zinc-blende SiC (3C, F-43m) with 6.25% Zn substitution on the C sublattice (3.0×10²¹ dopants/cm³), periodic neutral impurities, r2SCAN lattice of the undoped host, spin-orbit coupling neglected by DFT-r2SCAN (remark: not checked against measurements; the valence band edge is ill-defined) → theoretical band center of the minority-spin Zn p states within the gap relative to E_VBM 1.68 eV, theoretical E_min − E_VBM of the minority-spin Zn p in-gap band 1.37 eV, theoretical top of the minority-spin Zn p level in the gap above the valence band edge 2.12 eV, filling of the minority-spin zinc p level in the gap 50 %, Zn character of the minority-spin Zn p level in the band gap 28 %